r2SCAN on HSE06 geometries gives a substitutional Sc impurity at the Zr site paired with a substitutional La impurity at the Zr site in monoclinic ZrO2 (charge -1, spin 1/2, about C1 symmetry, nucleus: O with 1 Sc at 2.04 Å, 1 Zr at 2.09 Å, 1 O at 2.12 Å and 1 La at 2.37 Å, with the most spin) (remark: this charge is never the stable one; in a test radical the isotropic part was over 25% off the all-electron value) an isotropic hyperfine parameter a for ¹⁷O of -81.7 MHz and an electron–nuclear dipolar coupling constant T for ¹⁷O (A∥ = A_iso + 2T) of -75.8 MHz. HSE06 hybrid DFT gives a substitutional Zn impurity at the Ga site paired with a substitutional C impurity at the O site in monoclinic Ga2O3 (charge 0, spin 1/2, on the Ga site with 4 O at a mean 1.84 Å and the O site with 3 Ga at a mean 1.87 Å, about C1 symmetry, nucleus: O with 1 C at 1.46 Å and 2 Ga at 2.00 Å, 1.46 Å from the atom with the most spin) an isotropic hyperfine parameter a for ¹⁷O of -8.27 MHz, an electron–nuclear dipolar coupling constant T for ¹⁷O (A∥ = A_iso + 2T) of -11.0 MHz, a quadrupolar coupling constant χ of oxygen-17 of -7.02 MHz, a quadrupole asymmetry parameter of 0.57, a N↑ − N↓ in the atom's Voronoi cell of 0.061 electrons and a spin-up minus spin-down s occupation in the atom's PAW sphere of 0.001 electrons.